Simulation summary

ωB97M-V//ωB97X-D3(BJ) gives the gas-phase oxidative addition CoCp(CO) + NH3 → CoH(NH2)Cp(CO) (remark: this method missed its lab check on activation energies) a Δ‡H at 298 K (singlet PES, referenced to separated reactants) of 104.3 kJ mol⁻¹.